{"compound": "solid Pb(C4H10NS)2 (SMILES of C4H10NS: CN(C)CC[S-])", "system": "molecular crystal, space group P212121, 4 formula units per primitive cell, an ordered model of a disordered crystal", "method": "rev-vdW-DF2", "remark": "this method missed its lab check on differences between like compounds; melting and decomposition are ignored; this method overstates metal-organics' vapor pressures, on average over tenfold; this functional's sublimation energies depend on the pseudopotentials", "log10 of the vapor pressure in Pa at 25 °C": -5.4, "log10 of the vapor pressure in Pa at 125 °C": 0.0, "log10 of the vapor pressure in Pa at 175 °C": 1.8, "log10 of the vapor pressure in Pa at 225 °C": 3.3, "subl. temp. (VP = 1 mmHg) [K]": 457}
{"compound": "H-passivated Ge(001)-(2×1)", "system": "reaction GeH3SiH3(g) + H* → GeH3* + SiH4(g) (exchange with a surface group; the two bonds swap partners) at a surface Sn atom next to Ge, 2.56 nm² simulation cell", "method": "RPBE//r²SCAN+rVV10", "remark": "not checked against measurements", "adsorption energy before reaction (negative if bound) [eV]": 0.34, "overall reaction energy at the best site found, separated reactants to separated products [eV]": -0.40}
{"compound": "regular germanium-germanium bond near the interface of GeO2 with (001) germanium (structural model 2)", "system": "0.0 Å into the Ge from interface 1, total charge +1, reaction: Ge-H-Ge → Ge-Ge + H on a nearby anion", "method": "r²SCAN + harmonic transition-state theory", "remark": "one path at one site in one model; the products have a lower arrangement; only H's modes are counted; no tunnelling; not checked against measurements", "deuterium kinetic isotope effect (k_H/k_D) for the backward reaction at 125 °C": 5.2, "deuterium kinetic isotope effect (k_H/k_D) for the backward reaction at 400 °C": 2.6}
{"compound": "zinc-blende ZnS", "space_group": "F-43m, #216", "system": "Au_i", "method": "HSE06 hybrid DFT", "remark": "a lower state may be missing; spin-orbit coupling matters here, and is left out; less sure for a partly filled d or f shell; a charge may not be stable; the host's gap may be too narrow; this method missed its lab check", "(+/0) thermodynamic transition level above the valence band edge [eV]": 3.02, "(+/0) thermodynamic transition level below the conduction band edge [eV]": 0.35, "(0/-) thermodynamic transition level above the valence band edge [eV]": 3.08, "(0/-) thermodynamic transition level below the conduction band edge [eV]": 0.30}
{"compound": "Si-C bond-breaking step in wet etching of low-k SiCOH (modeled by the Si(CH3)(OH)2-CH3 cluster) by HF in water", "system": "3 further explicit waters, etchant at 1 mol/L, a second alternative to the lowest path found, direct path with no adduct", "method": "ωB97M-V/SMD//B3LYP-D4", "remark": "this method missed its lab check", "overall free-energy barrier ΔG‡ (25 °C, largest climb from the reactants or any earlier minimum) [kJ/mol]": 171.7}
{"compound": "HfZrO4", "space_group": "Pc", "system": "Fe on Hf's site, polar orthorhombic phase, Hf and Zr in alternate (001) planes, charge +1, spin 5/2, about C1 symmetry, nucleus: Fe with 6 O at 1.86 to 2.16 Å, part of the defect and with the most spin", "method": "DD-PBE0 on HSE06 geometries", "remark": "a lower, rearranged state exists", "site spin magnetisation (Voronoi-cell integration) [electrons]": 3.606}
{"compound": "(010)-oriented β-Ga2O3 with a hydroxylated surface (terminal OH: 5.8 × 10¹⁴ cm⁻², bridging OH: 5.8 × 10¹⁴ cm⁻²)", "system": "surface Ga atom (bonded to 5 O, and to O of the adsorbate; 1.7 Å below the adsorbate-free surface's top heavy atom) beside the adsorbed product of the step O-ZnEt* + H2O → O-Zn(OH)* + C2H6 (earlier: ZnEt2 binds at O-H and loses Et as C2H6), θ = 0.73 nm⁻²", "method": "HSE06 ΔSCF on r²SCAN+rVV10 geometries", "remark": "its lab check passed, but had no case like this; its calibration, in a metal, may not carry over; the product may have lower forms", "binding energy E_b of the gallium 2p3/2 level with respect to the vacuum level of the surface without adsorbates (calibrated to one measured line) [eV]": 1122.74}
{"compound": "(100) face of bare copper", "system": "ordered monolayer of the sulfonic acid C4H10O3S (R-SO3H → RSO3* + ½ H2, R = butyl), 3.94 molecules per square nanometre, with 1 in the computational cell", "method": "rev-vdW-DF2", "remark": "this kind of calculation missed its lab check; such tilts were far too large", "chain tilt angle from the surface normal [degrees]": 48}
{"compound": "α-cristobalite SiO2(101) with 4.9 F per nm²", "system": "C atom (in C6H18N3Zr; bonded to 3 H and N; one of 6 alike) of reacted Zr(NMe2)4 (split into C6H18FN3Zr (with F from the slab, on O and Si) and C2H6N (on Si)), coverage 0.61 per nm²", "method": "HSE06 ΔSCF on r²SCAN+rVV10 geometries", "remark": "not checked against measurements; other products may be lower", "ΔE_B(C 1s) referenced to the mean of 8 C atoms bonded to 3 H and N in gas-phase TDMAZ [eV]": 1.18}
{"compound": "hexagonal La2O3", "system": "Ge_La-O_i complex, charge 0, spin 1/2, about C1 symmetry, nucleus: La with 8 O at 2.39 to 2.82 Å, 2.82 Å from the atom with the most spin, mean of 2 alike", "method": "PBEsol on HSE06 geometries", "remark": "this charge is never the stable one; the isotropic part lacks core polarization", "isotropic part of the ¹³⁹La hyperfine tensor [MHz]": -14.9, "anisotropic ¹³⁹La hyperfine coupling constant b (A∥ = a + 2b) [MHz]": -1.00}
{"compound": "F_N substitutional defect near the Al2O3/GaN(0001) interface", "system": "at a depth of 6.2 Å in GaN, measured from interface 1 between its Ga face (0001) and Al2O3", "method": "HISS", "remark": "one site in one model; the same calculation in HSE06 missed its lab check", "ε(+2/0) − E_VBM, GaN [eV]": 3.08}
{"compound": "GaAs", "space_group": "F-43m", "system": "ordered alloy with Ge on 1 of 8 Ga sites, neutral Ga7GeAs8 cell of symmetry F-43m, in shear on (111) along [11-2], other stresses relaxed", "method": "RPBE", "τ_true at shear strain γ = 42% [GPa]": 4.51, "τ_true at shear strain γ = 45.5% [GPa]": 4.49, "τ_true at shear strain γ = 49% [GPa]": 4.20}
{"compound": "amorphous oxide of In and Ga in the atomic ratio 1:2", "system": "O atom (bonded to 2 In and 1 Ga at 1.82 to 2.18 Å), no defects, quench #8", "method": "r2SCAN meta-GGA", "remark": "such values missed their lab check; a learned potential made the glass", "C_Q(¹⁷O) [MHz]": 5.19, "asymmetry η_Q of the quadrupole coupling tensor": 0.32}
{"compound": "Ti interstitial in a-W2C", "system": "relaxed from the largest voids, site-averaged", "method": "RPBE on r²SCAN geometries", "remark": "not checked against measurements; a learned potential made the glass; the glass settled further at some sites; an estimate, as the glass settled further at some sites", "insertion energy relative to bulk Ti [eV]": -0.65}
{"compound": "(111) face of bare rhodium", "system": "ordered monolayer of the phosphonic acid C4H11O3P (R-PO(OH)2 → RPO3H* + ½ H2, R = butyl), 3.22 molecules per square nanometre, with 1 in the computational cell", "method": "BEEF-vdW on rev-vdW-DF2 geometries", "remark": "this kind of calculation missed its lab check; such changes were mostly too negative", "work-function modification Δϕ due to the coating [eV]": -1.18}
{"compound": "reaction of MoCl2F2 with HF to form MoClF3 and HCl in the gas phase", "method": "PW6B95-D3(BJ)//ωB97X-D3(BJ)", "remark": "the same calculation in ωB97M-V missed its lab check on transition metals' reaction enthalpies", "reaction enthalpy ΔH_r (298 K) [kJ/mol]": 15.0}
{"compound": "β-Si3N4 (0001) facet functionalized with NH2 at 6.0/nm² and NH at 6.0/nm²", "system": "C atom (in a molecule with no bond to the surface; bonded to N and 3 C) of intact adsorbed Ta(NtBu)(NEt2)3, θ = 0.67 nm⁻²", "method": "PBEsol ΔSCF on r²SCAN+rVV10 geometries", "remark": "its lab check passed, but had no case like this", "binding energy E_b of the carbon 1s level with respect to the vacuum level of the surface without adsorbates (calibrated to one measured line) [eV]": 290.16}
{"compound": "MgO", "system": "F_O-F_O complex, charge +1, spin 1/2, about D2h symmetry, nucleus: F with 4 Mg at 2.03 to 2.19 Å, part of the defect, 2.4 Å from the atom with the most spin, mean of 2 alike", "method": "HSE06 hybrid DFT", "remark": "this charge is never the stable one; in a test radical the isotropic part was over 25% off the all-electron value", "a_iso(¹⁹F) [MHz]": 1583, "axial component b of the fluorine-19 hyperfine interaction (A∥ = a_iso + 2b) [MHz]": 49.0}
{"compound": "α-Al2O3", "space_group": "R-3c, #167", "system": "Fe_i, M_tot = 1 μ_B at q = +3, M_tot = 0 μ_B at q = +2", "method": "HSE06 hybrid DFT", "remark": "the spin is unsure", "(3+/2+) thermodynamic transition level above the valence band edge [eV]": 1.95, "(3+/2+) thermodynamic transition level below the conduction band edge [eV]": 6.17}
{"compound": "W2C", "space_group": "P-31m, #162", "system": "Sc_W", "method": "RPBE on r²SCAN geometries", "remark": "not checked against measurements", "heat of solution of scandium (references: bulk Sc and bulk W) [eV]": -1.40}
{"compound": "gas-phase protonolysis of MeCpPtMe3 by CH3CH2OH, giving Pt(CH3CH2O)(CH3)3 and MeCpH", "system": "MeCpH: 1-methylcyclopentadiene", "method": "ωB97X-D3(BJ)", "interatomic distance R(Pt-O) of the newly created bond in the first product [angstrom]": 1.96, "first-product Mayer bond order for the newly created Pt–O bond": 0.69, "Pt Hirshfeld charge (first product) [e]": 0.53, "H-C distance (new bond, second product) [angstrom]": 1.11, "Mayer bond order of the second product's new hydrogen–carbon bond": 0.92}
{"compound": "sublimation 1/2 In2(C4H7O3)2(Me)4(s) → InC6H13O3(g) (C4H7O3 has SMILES COC(=O)C(C)[O-])", "system": "molecular crystal, space group P21", "method": "rev-vdW-DF2", "remark": "this method missed its lab check on differences between like compounds", "ZPE correction to the sublimation energy [kJ/mol]": -5.5}
{"compound": "bare monoclinic HfO2(001)", "system": "C atom (in C3H9Si; bonded to 3 H and Si; C-Si 1.88 Å) of reacted SiHMe3 (split into C3H9Si (on Hf and O) and H (on Hf)), coverage 0.95 per nm²", "method": "r²SCAN+rVV10", "remark": "the surface is metastable, as it has a lower form; other products may be lower", "shortest C–H bond length [angstrom]": 1.09, "d_max(C–H) [angstrom]": 1.11, "z − z(top heavy atom of the adsorbate-free surface) [angstrom]": 1.6}
{"compound": "gaseous PO(OMe)", "system": "name: methoxooxophosphorus", "method": "G0W0@ωB97X-D3(BJ)//ωB97X-D3(BJ)", "binding energy of the occupied level numbered 7 from the HOMO, degenerate sets counted once [eV]": 16.7, "binding energy of the occupied level numbered 8 from the HOMO, degenerate sets counted once [eV]": 19.1}